First-principles data

PBEsol ΔSCF on HSE06 geometries run on amorphous Al₂O₃/amorphous In₃GaZn₂O₈ heterostructure, Al atom (bonded to 5 O at 1.85 to 1.93 Å; 2.3 Å from the defect's centre; 0.7 Å into the amorphous Al2O3 from the interface) at an O vacancy (charge 0; 0.4 Å into the amorphous Al2O3 from the interface) in a stack (remark: atoms' shifts narrowly missed their lab check; one small model of the interface; the frozen core made Al's shifts 12% off in test molecules) finished: Al 2p core-level shift relative to the same atom in the defect-free structure = 0.08 eV, initial-state part of the defect-induced Al 2p BE shift (same atom, with vs. without the defect) = 0.14 eV, final-state contribution to the Al 2p core-level shift relative to the same atom without the defect = -0.06 eV
HSE06 ΔSCF run on Al2O3 on GaN(0001), Al atom (bonded to 4 O at 1.73 to 1.82 Å; 3.2 Å from the defect's centre; 1.6 Å into the amorphous Al2O3 from the interface at the Ga face (0001) of GaN) at an O vacancy with added H (charge +3; 2.7 Å into the amorphous Al2O3 from the interface at the Ga face (0001) of GaN) in a stack (remark: atoms' shifts narrowly missed their lab check; one small model of the interface; the glass has partly ordered; includes a wider rearrangement of the stack; atoms move off their sites; the passivant doesn't stay bonded at the defect; the frozen core made Al's shifts 12% off in test molecules) finished: Al 2p core-level shift relative to the same atom in the defect-free structure = 0.81 eV
HSE06 ΔSCF run on As-terminated In₀.₅Ga₀.₅As(001) capped with Al₂O₃, Al atom (bonded to 1 F at 1.78 Å and 4 O at 1.79 to 2.04 Å; bonded to the added F; 2.8 Å into the amorphous Al2O3 from the interface) at a regular As-As bond with added F (charge -1; 0.2 Å into the In0.5Ga0.5As from the interface) in a stack (remark: atoms' shifts narrowly missed their lab check; one small model of the interface; the alloy is an ordered stand-in; the passivant doesn't stay bonded at the defect; the frozen core made Al's shifts 12% off in test molecules) finished: Al 2p core-level shift relative to the same atom in the defect-free structure = -0.47 eV